Calculations on NaLiNb2O6 (space group R3) (-0.8% biaxial strain in the (0001) plane) with PBE yield an elastic strain energy of 1.640 meV/atom and an average in-plane stress (tensile positive) of -2.355 GPa.